Formula & System & Functional & Remark & log10 of the site-normalized net reaction rate in s⁻¹ at 150 °C, with competing channels neglected & log10 of the site-normalized net reaction rate in s⁻¹ at 250 °C, with competing channels neglected & log10 of the site-normalized net reaction rate in s⁻¹ at 350 °C, with competing channels neglected \\
\hline
amorphous SiO2 with 4.1 OH per nm² & reaction [C5H12O2Si]H* + RuO4 → [C5H12O2Si]ORuO2(OH)* at a full inhibitor layer of trimethoxy(propyl)silane (bound by Si(nPr)(OMe)3 + H* → SiC5H13O2* + CH4O; 2.8 per nm²), 1.45 nm² cell, gas at 10 Pa & transition-state theory on HSE06-D3(BJ)//r2SCAN+rVV10 & not checked against measurements; an unconfirmed saddle; one patch of a glass that a learned potential made; the product can fall back, so it assumes a further step that takes 1 s; the slab has a lower form; with estimated vibrations & -3.2 & -2.3 & -1.7 \\